Crystal & System & Method & Remark & Result \\
\hline
F on O's site in amorphous In-Ga oxide (In:Ga = 1:1) & at an O site originally bonded to Ga at 1.84 Å, Ga at 1.86 Å, In at 2.08 Å & DFT (r2SCAN) & a learned potential made the glass; not checked against measurements; one site in one model & O vacancy filling energy relative to ½F2 (q = 0 empty, q = +1 filled, E_F at the CBM, negative if exothermic) -4.80 eV; O vacancy filling energy relative to ½F2 (q = +2 empty, q = +1 filled, E_F at the CBM, negative if exothermic) -3.71 eV \\
W (110), bare & reaction [O]* + HfCp(NMe2)3 → NMe2* + [O]Hf(C5H5)(NMe2)2 (HfCp(NMe2)3 = (cyclopentadienyl)tris(dimethylamido)hafnium) at a full inhibitor layer of butanoic acid (bound by nPrCOOH → C4H7O* + O* + ½ H2; 4.0 per nm²), lateral cell area 1.48 nm², under 10 Pa of gas & transition-state theory on optB88-vdW//r2SCAN+rVV10 & not checked against measurements; from a constrained structure, not a true saddle; with estimated vibrations & log10 of the first-order rate constant for reaction of the adsorbed species, in s⁻¹, at 250 °C -30.9 \\
bare (111)-oriented copper surface & surface Cu atom (bonded to 9 Cu, and to Cl and Ta of the adsorbate; 0.1 Å above the adsorbate-free surface's top heavy atom) beside intact adsorbed TaCl5, adsorbed at a surface density of 1.14 × 10¹⁴ per cm² & RPBE ΔSCF on r2SCAN+rVV10 geometries & its lab check passed, but had no case like this & binding energy E_b of the copper 2p3/2 level with respect to the Fermi energy after calibration to one experimental line 932.78 eV; ΔBE(Cu 2p3/2) vs. the substrate peak -0.03 eV \\
non-crystalline InGaZnO4 & O atom (bonded to 1 Ga and 3 Zn at 1.89 to 2.17 Å), defect-free quenched configuration #5 & HSE06 on r2SCAN geometries & such values missed their lab check; a learned potential made the glass & ¹⁷O quadrupolar coupling constant C_Q 4.64 MHz \\